Cd substituting for Ru in RuN2 (Pnnm) (1 in 8) was studied in r2SCAN, where its lattice parameter a equals 4.049 angstrom, its lattice parameter b equals 4.935 angstrom, its unit-cell edge length c equals 2.804 angstrom, its average distance from the dopant site to its 6 nearest neighbors equals 2.270 angstrom and its change in cell volume per atom equals 3.999 %.